{"compound": "Ge–Si bond scission in aqueous GeH2(OH)-SiH3, a molecular model of SiGe, by H2O with the aid of H3PO4", "system": "3 further explicit waters, etchant at 1 mol/L, an alternative to the lowest path found, direct path with no adduct", "method": "r2SCAN-D4/SMD//B3LYP-D4", "remark": "this method missed its lab check; ωB97M-V's barriers for Ge and SiGe are far above those from measured etch rates", "maximum Gibbs energy rise from the reactants or any minimum to a later transition state at 25 °C [kJ mol⁻¹]": 169.9}
{"compound": "the reaction Ru(CH3)Cp(CO)2* → Ru(CH3)Cp(CO)* + CO* on Ru(0001) precovered with 7.5 NH per nm²", "system": "1.59 nm² cell", "method": "harmonic transition-state theory on RPBE//rev-vdW-DF2", "remark": "the layer has a lower arrangement that the search missed; may be too fast, as any rise to the separated fragments isn't counted", "log₁₀ of the reaction probability per gas-surface collision at 300 °C, without blocking by the layer": -13.8}
{"compound": "polar orthorhombic (Pca21) Hf0.5Zr0.5O2", "system": "(101) film at -1% biaxial strain, one quasi-random Hf16Zr16O64 cell, uniform polarization reversal with oxygen crossing the cation planes, through Pbcm", "method": "DFT (PBEsol)", "remark": "not checked against measurements", "energy barrier to polarisation reversal, ΔEb [meV per formula unit]": 144.5, "switched charge density along c divided by two (Ps) [μC/cm2]": 66.0}
{"compound": "formation of the [Hf(C2H4NO2)2(OH)3]⁻ anion by H⁺ release from aqueous [Hf(C2H4NO2)2(OH)2(H2O)]", "system": "ligand, in any protonation state: glycinate", "method": "PBE0-D3(BJ)/SMD//B3LYP-D4 with 12 explicit outer waters", "remark": "the same calculation in ωB97M-V/SMD missed its lab check; the method's mean absolute error on like measurements is 2.2 log units", "dissociation constant (pKa, 25 °C)": 5.9}
{"compound": "CH3N(a) → CH2N(a) + H(a) on the Pt(111) facet", "method": "r2SCAN+rVV10//rev-vdW-DF2", "remark": "the same calculation in rev-vdW-DF2 missed its lab check", "energy barrier for the surface reaction from the adsorbed initial state [eV]": 1.07}
{"compound": "electrically neutral 180° domain boundary in a monolayer of TiOCl2 in the NbOI2 structure type", "system": "started between two chains, two walls per 2 cells", "method": "DFT (LDA)", "remark": "not checked against measurements; the wall may be at a saddle, and functionals differ widely", "wall line energy γDW (negative values indicate a preference for stripes) [meV/Å]": 0.29, "peak polar displacement between the walls normalised to that of the uniformly polarised layer": 1}
{"compound": "Si–Ge bond oxidation in Si(GeH3)(OH)2-GeH3 (SiGe cluster model) by aqueous H2O2", "system": "2 further explicit waters, etchant at 1 mol/L, multistep oxidation", "method": "PBE0-D3(BJ)/SMD//B3LYP-D4", "remark": "this method missed its lab check; the change with temperature is unreliable; a lower path may exist; ωB97M-V's barriers for Ge and SiGe are far above those from measured etch rates", "log10 of the Eyring rate constant per bond (s⁻¹) at 80 °C and 1 M etchant": -3.6}
{"compound": "aqueous species Sn(C2H6O7P2)(OH)(H2O)⁻", "system": "distorted seesaw, singlet, ligand bound by 2 phosphoryl O, protonated at alcohol O and phosphoryl O ×2; ligand, in any protonation state: 1-hydroxyethane-1,1-diphosphonate", "method": "B3LYP-D4/C-PCM with no outer waters", "r(O–H) for the most positive H [Å]": 0.971, "vibrational ZPE [kJ mol⁻¹]": 378.9, "tin coordination number (CN)": 4}
{"compound": "single O vacancy near where HfO2 meets the Ga-terminated (001) face of GaAs", "system": "2.3 Å into the amorphous HfO2 from interface 2, the lower cation-terminated (001) face of GaAs against HfO2, at a site bonded to 3 Hf, Fermi level at the VBM of GaAs, against O2 molecules", "method": "DFT (r2SCAN)", "remark": "one site in one model; not checked against measurements", "formation energy (q = 0) [eV]": 6.98}
{"compound": "cubic HfC", "space_group": "Fm-3m, No. 225", "system": "Ag dopant on a C site, rich limits set by the pure elements or spontaneous vacancies, ignoring other compounds", "method": "DFT (r2SCAN)", "remark": "not checked against measurements", "solution energy of Ag under Hf-rich conditions, relative to bulk Ag [eV]": 3.85, "solution energy of Ag under C-rich conditions, relative to bulk Ag [eV]": 5.29}
{"compound": "InAlP2 (P-4m2) with Be on 3.12% of the In sites (3.4×10²⁰ cm⁻³)", "system": "ordered alloy, periodic array of neutral dopants, at the undoped r2SCAN lattice, no spin-orbit coupling", "method": "LAK on r2SCAN geometries", "remark": "the same calculation in HSE06 missed its lab check", "optical effective mass of holes m*_opt [m_0]": 0.644, "Drude plasma frequency [eV]": 0.854}
{"compound": "β-Si3N4(0001) functionalized with NH2 at 6.0/nm² and NH at 6.0/nm²", "system": "band of the rock of CH3 bonded to Si (the higher in wavenumber of 2 such; 2 modes per cell) at the reacting site after the step N-H* + SiMe3(NMe2) → N-SiMe2(NMe2)* + CH4, 1.5 nm² cell", "method": "r2SCAN+rVV10", "remark": "such values missed their lab check in r2SCAN+rVV10; the product may have lower forms", "intensity-weighted ⟨ν̃_harm⟩ [cm^-1]": 850, "harmonic vibrational frequency upon H-to-D isotopic substitution [cm^-1]": 753}
{"compound": "alpha-Al2O3", "system": "complex of a Ge dopant on an Al site and a Ca dopant on an Al site, charge +1, spin 1/2, about C1 symmetry, nucleus: Ca with 6 O at 2.06 to 2.37 Å, part of the defect, 4.08 Å from the atom with the most spin", "method": "DD-PBE0 on HSE06 geometries", "remark": "the isotropic part lacks core polarization", "A_iso(⁴³Ca) [MHz]": -12.8, "anisotropic ⁴³Ca hyperfine constant b (A∥ = a + 2b) [MHz]": -3.42}
{"compound": "scission of surface-bound CH3NCH into surface-bound CH3N and CH on the Co/Si termination of CoSi2(110)", "method": "harmonic transition-state theory on r2SCAN+rVV10//rev-vdW-DF2", "remark": "the same calculation in rev-vdW-DF2 missed its lab check on barriers", "log₁₀ of the forward rate constant kf (s⁻¹) at 200 °C": 2.2, "log₁₀ of the forward rate constant kf (s⁻¹) at 300 °C": 4.0, "log₁₀ of the forward rate constant kf (s⁻¹) at 400 °C": 5.2, "log10(k_rev/s⁻¹) at 300 °C, per site at unit coverages": -2.8}
{"compound": "monoclinic HfO2", "space_group": "P21/c", "system": "Al on Hf's site next to Nb on Hf's site, charge -1, spin 1/2, about C1 symmetry, nucleus: O with 1 Nb at 2.03 Å and 2 Hf at 2.08 to 2.10 Å, 2.03 Å from the atom with the most spin", "method": "hybrid DFT (HSE06)", "¹⁷O hyperfine coupling (Axx + Ayy + Azz)/3 [MHz]": 2.52, "axial component of the ¹⁷O hyperfine tensor, (A∥ − A_iso)/2 [MHz]": -4.47, "CQ(¹⁷O) [MHz]": 2.61, "EFG asymmetry parameter η": 0.82, "local spin population from Voronoi analysis [electrons]": 0.035, "p-orbital spin population in the atom's PAW sphere [electrons]": 0.008}
{"compound": "amorphous indium gallium zinc oxide with an atomic ratio of In:Ga:Zn = 3:2:1", "system": "In atom (bonded to 6 O at 2.16 to 2.29 Å), defect-free, quenched sample 3", "method": "DFT (r2SCAN)", "remark": "such values missed their lab check, which had only other elements; a learned potential made the glass", "¹¹⁵In nuclear quadrupole coupling constant (C_Q) [MHz]": -162, "EFG asymmetry parameter η": 0.29}
{"compound": "monoclinic (P21/c) HfO2 with Sr on 3.12% of the cation sites and Mo on 3.12% of the cation sites", "system": "stress-free, one quasi-random Hf30SrMoO64 cell", "method": "DFT (PBEsol)", "remark": "not checked against measurements", "relative energy (polar Pca2_1 phase = 0) [meV per formula unit]": -50.3}
{"compound": "MgAl2O4 spinel", "system": "Ar interstitial defect", "method": "r2SCAN with HSE06 band edges", "remark": "a lower state may be missing; the carriers may be the host's own; the host's gap may be too narrow; the carriers probably lie mostly on the host's atoms", "trap level Et − Ev (+2/+1) [eV]": 2.44, "trap depth Ec − Et (+2/+1) [eV]": 4.74}
{"compound": "dissociation of adsorbed Si3H8 into adsorbed SiH3SiH2SiH2 and H on the Cl-covered, Si-terminated TaSi2(10-12) surface (9.2 Cl nm⁻²)", "system": "1.53 nm² cell", "method": "harmonic transition-state theory on r2SCAN+rVV10//rev-vdW-DF2", "remark": "the same calculation in rev-vdW-DF2 missed its lab check on clean surfaces' barriers; the layer has a lower arrangement that the search missed; the surface itself rearranges; the layer rearranges into a higher form than its reference, and a lower one may exist; may include a further rebuilding of the surface; the layer is metastable; getting through the layer probably has a higher barrier", "log₁₀ of the reaction probability per gas-surface collision at 300 °C, without blocking by the layer": -11.9}
{"compound": "OH⁻ attack on an In(NH2)2(NH3)-NHIn(NH2)2(NH3) cluster representing InN with In–N bond rupture in aqueous medium", "system": "3 further explicit waters, etchant at 1 mol/L, hydrolysis", "method": "ωB97M-V/C-PCM//B3LYP-D4", "remark": "this method missed its lab check; the change with temperature is unreliable; the metal has fewer neighbors than in many solids, so may react far more easily than its film; the metal may hold too few waters; ωB97M-V's barriers on metals are below measured ones; forms with a further bridge, which can be much lower, were left out", "log10 of the Eyring rate constant per bond (s⁻¹) at 80 °C and 1 M etchant": 6.6}
{"compound": "amorphous indium gallium zinc oxide with an atomic ratio of In:Ga:Zn = 2:1:2", "system": "O atom (bonded to 2 In and 1 Zn; to 3 In and 1 Zn without the defect; 2.54 Å from the defect) at an O vacancy holding one H (charge +1; as H on metal; the missing O was bonded to 1 In and 3 Zn; nearest metals Zn at 1.9 Å, Zn at 2.3 Å, Zn at 2.5 Å, In at 2.8 Å and Zn at 3.8 Å)", "method": "DFT (r2SCAN)", "remark": "not checked against measurements; a learned potential made the glass; without the cell's charged background, about 0.2 eV higher per unit of positive charge; with the core hole its sign may differ", "initial-state O 1s core-level binding energy shift relative to the O average in the defect-free film [eV]": 0.05, "change in the atom's initial-state O 1s binding energy on introducing the defect [eV]": -0.09}
{"compound": "amorphous In-Ga-Zn oxide (In:Ga:Zn = 2:1:3)", "system": "O atom (bonded to 2 In, 1 Ga and 1 Zn; 3.82 Å from the defect) at interstitial H (charge +1; as a hydroxyl; nearest metals Zn at 2.4 Å, In at 2.7 Å, In at 2.7 Å, Zn at 2.9 Å and Zn at 3.0 Å)", "method": "DFT (r2SCAN)", "remark": "such values missed their lab check; a learned potential made the glass; the sign means little, as η is near 1", "¹⁷O QCC (C_Q) [MHz]": 2.07, "EFG asymmetry parameter η": 0.92}
{"compound": "CoSi", "space_group": "P213", "system": "free-standing 0.76 nm thick (111) film, 12 atomic layers, unlike faces with the top one Co-terminated and cut 0.71 Å above the next Si layer, with 3 N atoms/nm² adsorbed in an ordered layer on the top face", "method": "RPBE on rescaled r2SCAN geometries", "remark": "functionals differ widely on its moments", "highest atom-resolved magnetic moment [Bohr magnetons]": 0.69, "algebraically smallest magnetic moment on any atom (largest moment defined as positive) [Bohr magnetons]": -0.02, "sum of local magnetic moments per 25-atom cell [Bohr magnetons]": 5.37}
{"compound": "Al2O3 (amorphous) between the (110) faces of two tungsten electrodes", "system": "model's only W atom bonded to nine W and one Al in the electrode in a stack", "method": "PBEsol on r2SCAN geometries", "remark": "atoms' shifts narrowly missed their lab check; one small model of the interface; the stack has a lower, rebuilt form", "initial-state ΔEB(W 4f) relative to the mean EB inside the electrode [eV]": -0.10}
{"compound": "gaseous Ir(iPr-amd)(C2H4)", "system": "name: (N,N'-diisopropylacetamidinato)(ethylene)iridium", "method": "binary-encounter-Bethe (BEB) theory on Hartree-Fock orbitals with an ωB97M-V threshold", "remark": "not checked against measurements", "electron-impact ionization rate constant (Maxwellian EEDF, Te = 2 eV) [m³/s]": 2e-15, "electron-impact ionization rate constant (Maxwellian EEDF, Te = 3 eV) [m³/s]": 1.1e-14, "electron-impact ionization rate constant (Maxwellian EEDF, Te = 5 eV) [m³/s]": 5.6e-14, "electron-impact ionization rate constant (Maxwellian EEDF, Te = 10 eV) [m³/s]": 2.7e-13}
{"compound": "reactant complex of the gas-phase protolysis TaH3Cp2 + HBr → TaH2Cp2Br + H2", "system": "singlet", "method": "r2SCAN-D4//ωB97X-D3(BJ)", "remark": "not checked against measurements", "relative enthalpy at 298 K (vs. separated reactants) [kJ mol⁻¹]": -36.8}
{"compound": "amorphous indium gallium zinc oxide with an atomic ratio of In:Ga:Zn = 1:4:1", "system": "In atom (bonded to 4 O; 3.52 Å from the defect) at an O vacancy with one H 2.5 Å away (charge +1; as H on metal; the missing O was bonded to 3 Ga; the metals nearest to the vacant site are Ga at 1.8 Å, Ga at 2.2 Å, Ga at 2.3 Å, Zn at 2.8 Å and Ga at 3.1 Å)", "method": "HSE06 on r2SCAN geometries", "remark": "such values missed their lab check, which had only other elements; a learned potential made the glass", "¹¹⁵In nuclear quadrupole coupling constant (C_Q) [MHz]": -224}
{"compound": "isolated Au adatom on monolayer WS2 under 1.5% biaxial tensile strain", "method": "DFT (PBEsol)", "remark": "the same calculation in r2SCAN+rVV10 missed its lab check on metal adatoms", "E_ads (vs. isolated atom, negative = bound) [eV]": -0.922}
{"compound": "tetragonal MgZnSe2", "space_group": "P-4m2, No. 115", "system": "Ag dopant on a Zn site, an ordered alloy", "method": "hybrid DFT (HSE06)", "free-to-bound emission linewidth at 300 K (electron capture in charge state 0) [eV]": 0.28}
{"compound": "Br-terminated Ge(100)-(2×1) (one Br per dimer atom)", "system": "etch step (*Ge)GeBr3 + HBr(g) → *GeH + GeBr4(g) (HBr breaking the last Ge-Ge back bond; once the site has reacted with 2 Br2), 1.28 nm² cell", "method": "r2SCAN+rVV10", "remark": "includes the strain of a crowded layer; may include the relief of strain in an etched pit; other bonds change too", "Δμ per cell along the outward normal (final minus initial surface, any gaseous product removed) [e Å]": 0.13}
{"compound": "adsorbate-free rutile-type TiO2(110)", "system": "ordered monolayer of the thiol C6H6S (R-SH → RS* + H*, R = phenyl, H* on a surface anion), 5.23 molecules per nm², 2 per cell", "method": "rev-vdW-DF2", "remark": "not checked against measurements; sensitive to the slab's thickness; not every molecule is bonded to the surface; protons moved, so the layer isn't quite the equation's product", "average reaction energy per adsorbate (uncoated surface and gas as reference, negative = favourable) [eV]": -0.88, "grafting energy per unit area from the vapour onto the ungrafted surface (negative = favourable) [eV/nm²]": -4.6}
{"compound": "additional N atom in a-Al60Ti40", "system": "mean over cells, no tunneling", "method": "PBEsol + harmonic transition-state theory on rescaled r2SCAN geometries and vibrations", "remark": "not checked against measurements; for H in metallic glasses such barriers are mostly above the measured ones; a learned potential made the glass; may be off by several orders of magnitude", "log10 diffusivity (m²/s, 25 °C)": -40.5, "log10 diffusivity (m²/s, 100 °C)": -33.7, "log10 diffusivity (m²/s, 400 °C)": -21.7}